DFT results

* reaction dmap* + HI* → Hdmap* + I* on Cu(111), Hdmap: 1-dimethylamino-2-propanol, dmap: 1-dimethylamino-2-propoxide: harmonic transition-state theory on rev-vdW-DF2 (remark: this method missed its lab check on barriers; a lower path, on which other bonds change too, may exist) 200 °C forward rate constant per site at unit coverages, log10(k/s⁻¹) 8.1, 300 °C forward rate constant per site at unit coverages, log10(k/s⁻¹) 8.8, 400 °C forward rate constant per site at unit coverages, log10(k/s⁻¹) 9.3, log₁₀(k_−1/s⁻¹), reverse step, per site with θ = 1 for each reacting adsorbate, T = 300 °C -1.5
* dissociation step *CH3OH → *CH3 + *OH on Cl/Mo(110) with 8.9 Cl atoms per nm² already on the surface, cell cross-section 1.12 nm^2: harmonic transition-state theory on RPBE//rev-vdW-DF2 (remark: the layer rearranges into a higher form than its reference, and a lower one may exist; the reactant is unbound in this method, so this means little) log10 of the forward rate constant in s⁻¹ at 200 °C -12.3, log10 of the forward rate constant in s⁻¹ at 300 °C -8.2, log10 of the forward rate constant in s⁻¹ at 400 °C -5.3
* ordered Ga0.5Al0.5Sb [P-4m2, tetragonal], Re substituting for Ga, ordered alloy: DD-RSH-CAM (remark: spin-orbit coupling matters here, and is left out; less sure for a partly filled d or f shell) donor level (+/0) above Ev 0.13 eV, donor level (+/0) below Ec 1.03 eV
* a-In-Zn-O (cation ratio In:Zn = 2:1), Zn atom (bonded to 4 O at 1.91 to 2.07 Å), quenched, defect-free, sample ID 3: HSE06 on r²SCAN geometries (remark: such values missed their lab check; a learned potential made the glass) C_Q(⁶⁷Zn) -14.9 MHz
* reaction Hf(CH3)2Cp2* → Hf(cyclo[CCHCHCHCH])(CH3)2(Cp)* + H* on Si-terminated HfSi(210) (axes b < c < a): optB88-vdW//rev-vdW-DF2 (remark: the same calculation in rev-vdW-DF2 missed its lab check) reaction barrier measured from the adsorbed reactant 1.02 eV, apparent activation barrier, referenced to the gas-phase reactant -0.35 eV
* GaP (F-43m) with 6.25% of the P atoms replaced by Si (1.5×10²¹ cm⁻³), non-SOC calculation, ordered array of neutral impurities, host at its undoped r2SCAN lattice constants: DFT (r2SCAN) (remark: the same calculation in HSE06 missed its lab check) rigid-band optical mass of the undoped host at the same hole density 0.483 m_e, ħω_p (unscreened, undoped host in the RBA, equal hole density) 2.10 eV
* TiN (titanium nitride) [Fm-3m, cubic], added Nb atom, Ti-site kick-out, with the displaced Ti kept in the cell: DFT (r2SCAN) Bader charge on Nb 1.79 e, Nb magnetic moment 0 μB, trace of the relaxation volume tensor 23.8 Å^3, d_min(Nb-N) 2.17 Å
* GaAs (gallium arsenide), Cr substituting for Ga, charge -1, spin 2, about Cs symmetry, nucleus: As with 3 Ga at 2.41 to 2.43 Å and 1 Cr at 2.51 Å, 2.51 Å from the atom with the most spin: PBEsol on HSE06 geometries (remark: the isotropic part lacks core polarization; in a test radical the isotropic part was over 25% off the all-electron value) ⁷⁵As isotropic hyperfine coupling constant a_iso -13.0 MHz, ⁷⁵As anisotropic hyperfine constant b (A∥ = a + 2b) -2.44 MHz
* wurtzite AlN [P63mc], Ge on Al's site next to Hf on Al's site, charge -2: DFT (r2SCAN) (remark: such values missed their lab check, which had only other elements) initial-state EB(defective) − EB(pristine) for Al 2p, averaged over 2 atoms 2.7 Å from the defect center -0.96 eV, initial-state EB(defective) − EB(pristine) for Al 2p, averaged over 2 atoms 2.9 Å from the defect center -1.13 eV, initial-state Al 2p core-level binding-energy shift relative to the perfect crystal (single atom 3.3 Å from the defect center, lower value of the 2 inequivalent sites at that distance) -0.72 eV, Al 2p BE shift vs. defect-free bulk in the initial-state approximation (single atom 3.3 Å from the defect centre, higher-valued of 2 environments at this distance) -0.66 eV, initial-state Al 2p core-level binding energy shift relative to the pristine crystal for an atom 3.7 Å from the defect center -0.97 eV
* pristine (0001) facet of α-phase Al2O3, F atom (in C5HF6O2; bonded to C; one of 6 alike) of reacted hexafluoroacetylacetone (enol) (split into C5HF6O2 (on Al) and H (on O)), surface coverage 0.73 nm⁻²: r²SCAN ΔSCF on r²SCAN+rVV10 geometries (remark: not checked against measurements; other products may be lower) F 1s chemical shift relative to F bonded to C in gas-phase Hhfac, mean over 6 alike atoms -0.69 eV, initial-state part of the F 1s shift (relative to F bonded to C in gaseous Hhfac, a mean over 6 such atoms) 0.07 eV, final-state (screening) part of the F 1s shift (relative to F bonded to C in gaseous Hhfac, a mean over 6 such atoms) -0.76 eV
* hydroxylated wurtzite ZnO(0001) with 5.6 bridging OH/nm², reaction OH* + NH3 → NH2* + H2O (surface group's replacement), periodic surface cell, 1.08 nm²: rev-vdW-DF2//r²SCAN+rVV10 (remark: not checked against measurements; the polar slab has an unscreened field; the product isn't quite the equation's) transition-state energy relative to the adsorbed state 0.38 eV, ETS relative to separated reactants -0.68 eV, barrier for the back reaction of the adsorbed products 0.00 eV, overall energy barrier including desorption (largest rise from any state to a later one) 1.41 eV
* free-standing Hf0.5Zr0.5O2 slab (parent phase: polar orthorhombic Pca21, orientation: (100), cation layers: 6), c the polar axis, planes alternately Hf and Zr, 1×2 in-plane supercell, bare, 2 Hf replaced by Nd and 1 missing O per 51 Å² cell, dopants in the middle layers: one-shot HSE06 on r²SCAN+rVV10 orbitals and geometries (remark: not checked against measurements; the doped film is only metastable; the k-mesh can miss a band edge; 4f levels left out) ionisation potential at the surface with the higher vacuum level before doping 8.07 eV, IP (face with the lower vacuum level prior to doping) 8.41 eV, χ at the face whose vacuum level was higher before doping 3.19 eV, EA, face with the lower undoped vacuum level 3.53 eV, calculated E_gap (counting any surface states) 4.9 eV